Calculated properties

crystal; symmetry; system; method; remark; result
Ba3V2O3S4; P63; -; r²SCAN and PBEsol+U; -; "largest shear thickness coupling k2 1.6 %; largest clamped film e31f 0.35 C/m²; largest harvesting figure 0.7 GPa"
BaAl2SnS6; C2/c; at 300 K; r²SCAN+rVV10; -; "cubic forces at classical thermal displacements percent of harmonic 18; four phonon percent of heat carrying phonons scattering 6; tunnelling percent of conductivity 10"
orthorhombic ZnMg5N4; No. 59; hole-type charge carriers; r²SCAN + SOC; -; "highest power factor over relaxation time (300 K) 26 ×10¹⁰ W/(m K² s); highest power factor over relaxation time (600 K) 47 ×10¹⁰ W/(m K² s); highest power factor over relaxation time (900 K) 59 ×10¹⁰ W/(m K² s)"
monoclinic InAu2CuO6; No. 15; -; r²SCAN + SOC; "The undoped crystal's own electrons and holes change the coefficient by 10 μV/K or more up to 10¹⁹ per cm³ at 600 K and up to 10²⁰ at 900 K, and the second set's often at heavier doping and lower temperature too. Those values, of which some even have their sign reversed, hang on the gap, and on giving electrons and holes the same relaxation time. r2SCAN usually makes a gap too narrow. HSE06 gives these bands a gap of 1.81 eV; The holes are so heavy that they may hop rather than move in bands, which the calculation assumes"; "undoped carriers of each sign (600 K) 1e+18 per cm³; undoped carriers of each sign (900 K) 1.7e+19 per cm³"